DFT results

Crystal & Symmetry & Functional & Result \\
\hline
Sr2AlNbO6 & Fm-3m, no. 225 & GGA-PBEsol & Hill shear modulus 113.0 GPa; polycrystalline Young's modulus (Hill) 280.4 GPa; elastic modulus C11 317.9 GPa; elastic modulus C12 112.0 GPa; elastic modulus C44 120.2 GPa \\
La2TiN2Se2 & I4/mmm, no. 139 & PET-OMat-S+D3(BJ) (machine-learned potential) & Hill shear modulus 61.72 GPa; polycrystalline Young's modulus (Hill) 154.3 GPa; elastic modulus C11 224.7 GPa; elastic modulus C12 122.2 GPa; elastic modulus C13 41.21 GPa; elastic modulus C33 134.3 GPa \\